DFT results

r2SCAN+rVV10 gives CaY₂Th₄Se₁₂ (calcium yttrium thorium selenide) (space group #162) an incompressibility of 31 GPa.
r2SCAN+rVV10 predicts that Al4 Ge3 O24 Sb4 Si1 (space group #25) has an incompressibility of 242 GPa.
r2SCAN+U gives K₃Mo₂O₈ (potassium molybdenum oxide) (space group #15) an incompressibility of 27 GPa.
r²SCAN predicts that As1 Ir16 O48 Y7 (space group #8) has an incompressibility of 150 GPa.
r²SCAN predicts that Al6 Be4 O12 S1 (space group #217) has an incompressibility of 128 GPa.
r²SCAN predicts that Ba2LuScH2O4 (space group P3121) has an incompressibility of 95 GPa.
r²SCAN gives intermetallic NiAgAl (space group #99) an incompressibility of 139 GPa.
r²SCAN gives intermetallic NiZn₃ (space group #194) an incompressibility of 134 GPa.
r2SCAN+rVV10 gives P15S2 (space group P1) an incompressibility of 30 GPa.
r2SCAN+rVV10 predicts that As1 Cs4 F3 (space group #63) has an incompressibility of 23 GPa.
r²SCAN predicts that PaCo₅H₂ (protactinium cobalt hydride) (space group #65) has an incompressibility of 163 GPa.
r²SCAN predicts that Fe₃CoB₄ (iron cobalt boride) (space group #25) has an incompressibility of 258 GPa.
r2SCAN+rVV10 gives GaAlSe₃ (gallium aluminum selenide) (space group #9) an incompressibility of 37 GPa.
r2SCAN+rVV10 gives O4 Po1 Te1 (space group #62) an incompressibility of 59 GPa.
r²SCAN predicts that ScAl2BO6 (space group Pnma) has an incompressibility of 213 GPa.
r²SCAN gives MgBe10C4N2 (space group P-4m2) an incompressibility of 191 GPa.
r²SCAN predicts that Ti3Ga2Al (space group P4/mmm) has an incompressibility of 126 GPa.
r2SCAN+U predicts that SrFe₂O₄ (strontium iron oxide) (space group #97) has an incompressibility of 65 GPa.
r2SCAN+rVV10 predicts that Sr7CuBi2 (space group Cmc21) has an incompressibility of 22 GPa.
r2SCAN+rVV10 gives Al2SbAsO8 (space group P2) an incompressibility of 238 GPa.
r2SCAN+rVV10 gives intermetallic Sr₂PtZn (space group #194) an incompressibility of 28 GPa.
r2SCAN+rVV10 predicts that Mg₅In₄Ga₄Se₁₇ (magnesium indium gallium selenide) (space group #82) has an incompressibility of 36 GPa.
LDA gives intermetallic Ir₉Pt₁₂Cu₂Zn₄ (space group #162) an incompressibility of 299 GPa.
r2SCAN+rVV10 predicts that Ac2 Ba1 Sb1 Te2 (space group #164) has an incompressibility of 46 GPa.
r2SCAN+rVV10 predicts that K2Sn3O7 (space group P-1) has an incompressibility of 72 GPa.
r²SCAN gives ullmannite-type PdSbS an incompressibility of 95 GPa.
r2SCAN+rVV10 gives As1 I1 Zn2 (space group #33) an incompressibility of 41 GPa.
r2SCAN+rVV10 predicts that P2 Ra2 S6 (space group #14) has an incompressibility of 28 GPa.
r²SCAN gives intermetallic MgPd₂Al (space group #139) an incompressibility of 136 GPa.
r²SCAN gives intermetallic Y₆Fe₁₃Sn (space group #140) an incompressibility of 83 GPa.
r²SCAN predicts that TiV2Tc2Ru (space group Cmmm) has an incompressibility of 254 GPa.
GGA-PBEsol predicts that TiTaB₃ (titanium tantalum boride) (space group #63) has an incompressibility of 283 GPa.